DFT results

crystal & symmetry & functional & longitudinal speed of sound in a polycrystal [km/s] & transverse speed of sound in a polycrystal [km/s] & elastic Debye temperature [K] \\
\hline
Zr$_{2}$Ti$_{2}$PdPt$_{3}$Si$_{4}$ & Fmm2 & DFT-PBEsol & 5.511 & 2.829 & 362.9 \\